Calculated properties

Compound	System	Method	Remark	Infrared intensity I<sub>⊥</sub> (per cell, field perpendicular to the surface plane) [km/mol]
hydroxylated (101) face of α-cristobalite SiO<sub>2</sub> with 4.9 OH nm⁻² present as single silanols	band of the Ge-O stretch of OH bonded to Ge (one mode per cell) at the reacting site before the step Ge-O-H* + HfCl4 → Ge-O-HfCl3* + HCl (earlier: GeCl4 binds at O-H and loses Cl as HCl, then H2O replaces the grafted group's Cl with OH, releasing HCl (three times)), 1.6 nm² cell	PBEsol	not checked against measurements	1.9
clean Si(001)-(2×1) surface	band of the scissor of BH2 bonded to Si and Sn (one mode per cell) at the reacting site after the step BH3(g) → BH2* + H* (at the two atoms of one dimer (bare Si and bare Sn)), 2.4 nm² cell	r2SCAN+rVV10	not checked against measurements; the product may have lower forms	10